Task: estimate the HSE06 result for C on Si's site with added H near the interface of pseudomorphic Si0.75Ge0.25 on Si(001) (3.4 Å into the Si from interface 1) (remark: one site in one model; shallow levels aren't counted).
Answer: stable charge state q at EF = EV (Si0.75Ge0.25) 0.00 e and favored charge state under n-type-limit conditions, EF = EC of Si0.75Ge0.25 -1 e

Task: estimate the HSE06 result for interstitial H near the interface of SiO2 on Si0.75Ge0.25(001) strained to Si (1.0 Å into the amorphous SiO2 from interface 2, bonded to 1 O at charge +1, bonded to 1 Si at charge -1) (remark: one site in one model; shallow levels aren't counted).
Answer: stable charge state q at EF = EV (Si0.75Ge0.25) 1 e and favored charge state under n-type-limit conditions, EF = EC of Si0.75Ge0.25 -1 e